DFT results

| formula | space group | functional | average distance from the Li site to its 14 nearest neighbors [angstrom] |
|---|---|---|---|
| ordered Rb1.5Li0.5AgBi | Pm | PBEsol | 3.856 |